Simulation summary

trinickel silicide [Pm-3m, cubic], bound F–vacancy pair, with the vacancy on the Si site,, F coordinated by 12 Ni
functional: r²SCAN
remark: not checked against measurements
binding energy of interstitial fluorine to the vacancy excluding ZPE (positive for attraction): 2.93 eV

tantalum disilicide [P6_222, hexagonal], bound F–vacancy pair, with the vacancy on the Ta site,, F coordinated by 2 Si
functional: PBEsol on rescaled r²SCAN geometries
remark: not checked against measurements
binding energy of interstitial fluorine to the vacancy excluding ZPE (positive for attraction): 2.47 eV
F–vacancy binding energy (relative to interstitial F, positive for attraction, with r2SCAN ZPE correction): 2.50 eV

ruthenium monoaluminide [Pm-3m, cubic], bound F–vacancy pair, with the vacancy on the Al site,, 2 Al and 2 Ru neighbouring F, after migration of one Ru from its own sublattice to that of Al
functional: PBEsol on rescaled r²SCAN geometries
remark: not checked against measurements; the lone vacancy reconstructs, with one Ru atom moved from its own site to a site of Al
binding energy of interstitial fluorine to the vacancy excluding ZPE (positive for attraction): 3.21 eV
F–vacancy binding energy (relative to interstitial F, positive for attraction, with r2SCAN ZPE correction): 3.23 eV

NiSi [Pnma], F trapped at a vacancy of Ni, F next to 2 Si
functional: r²SCAN
remark: not checked against measurements
binding energy of interstitial fluorine to the vacancy excluding ZPE (positive for attraction): 1.85 eV
interstitial F–vacancy binding energy including zero-point energy (positive = attractive): 1.87 eV

TiSi2 [Cmcm], F trapped at a vacancy of Ti, F next to 1 Si, host Si displaced off the lattice sites
functional: RPBE on rescaled r²SCAN geometries
remark: not checked against measurements
binding energy of interstitial fluorine to the vacancy excluding ZPE (positive for attraction): 1.78 eV
F–vacancy binding energy (relative to interstitial F, positive for attraction, with r2SCAN ZPE correction): 1.78 eV

OsAl [Pm-3m, cubic], bound F–vacancy pair, with the vacancy on the Al site,, F–Al coordination number 2, V_Al rearranged to V_Os + Os_Al
functional: r²SCAN
remark: not checked against measurements; the lone vacancy reconstructs, with one Os atom moved from its own site to a site of Al
binding energy of interstitial fluorine to the vacancy excluding ZPE (positive for attraction): 3.29 eV
interstitial F–vacancy binding energy including zero-point energy (positive = attractive): 3.32 eV

scandium trialuminide [Pm-3m, cubic], bound F–vacancy pair, with the vacancy on the Sc site,, F coordinated by 3 Al
functional: r²SCAN+rVV10 on rescaled r²SCAN geometries
remark: not checked against measurements
binding energy of interstitial fluorine to the vacancy excluding ZPE (positive for attraction): 0.93 eV
F–vacancy binding energy (relative to interstitial F, positive for attraction, with r2SCAN ZPE correction): 0.93 eV

ScAl [Pm-3m, cubic], bound F–vacancy pair, with the vacancy on the Al site,, F adjacent to 1 Al and 4 Sc
functional: RPBE on rescaled r²SCAN geometries
remark: not checked against measurements
binding energy of interstitial fluorine to the vacancy excluding ZPE (positive for attraction): 1.24 eV
F–vacancy binding energy (relative to interstitial F, positive for attraction, with r2SCAN ZPE correction): 1.23 eV

zirconium mononitride [Fm-3m, cubic], bound F–vacancy pair, with the vacancy on the N site,, F coordinated by 6 Zr
functional: PBEsol on rescaled r²SCAN geometries
remark: not checked against measurements
binding energy of interstitial fluorine to the vacancy excluding ZPE (positive for attraction): 3.25 eV
F–vacancy binding energy (relative to interstitial F, positive for attraction, with r2SCAN ZPE correction): 3.31 eV

ruthenium metal [P6_3/mmc, hexagonal], F–vacancy complex, F coordinated by 3 Ru
functional: RPBE on rescaled r²SCAN geometries
remark: not checked against measurements
binding energy of interstitial fluorine to the vacancy excluding ZPE (positive for attraction): 4.17 eV
F–vacancy binding energy (relative to interstitial F, positive for attraction, with r2SCAN ZPE correction): 4.22 eV

trinickel aluminide [Pm-3m, cubic], bound F–vacancy pair, with the vacancy on the Al site,, 1 Al and 2 Ni neighbouring F, after migration of one Ni from its own sublattice to that of Al
functional: RPBE on rescaled r²SCAN geometries
remark: not checked against measurements; run without spin, though r2SCAN would give the crystal moments
binding energy of interstitial fluorine to the vacancy excluding ZPE (positive for attraction): 2.44 eV
F–vacancy binding energy (relative to interstitial F, positive for attraction, with r2SCAN ZPE correction): 2.48 eV